Calculations on silicon replacing hafnium adjacent to indium replacing hafnium in monoclinic HfO<sub>2</sub> (charge 0, spin 1/2, about C1 symmetry, nucleus: O with 1 O at 2.10 Å and 3 Hf at 2.10 to 2.16 Å, 2.1 Å from the atom with the most spin) with HSE06 (remark: a lower, rearranged state exists) yield an integrated p spin density inside the atomic PAW sphere of 0.395 electrons.